Compound & Space group & Case & Functional & Remark & Theoretical band gap [eV] \\
\hline
monoclinic Hf$_{2}$V$_{2}$C$_{3}$ & C2/m, no. 12 & (0 0 1) surface plane, 10.0 Å film & r²SCAN & - & 0.00 \\
TiMnIrSn & F-43m & (110) surface, 4.4 Å film & HSE & doubtful & 0.00 \\